Computed values

formula, space group, system, theory, result
BaBi₂S₆, "P3̄1m, no. 162", -, GGA-PBEsol, G_Hill 7.05 GPa; Young's modulus (Voigt–Reuss–Hill average) 19.80 GPa; elastic stiffness constant C11 59.87 GPa; elastic stiffness constant C12 45.60 GPa; elastic stiffness constant C13 24.40 GPa; elastic stiffness constant C33 32.77 GPa
In₄IrNi, "P4/mmm, no. 123", at the lattice parameters of IrNiSn₄, PBEsol+DMFT, theoretical Eg 0.00 eV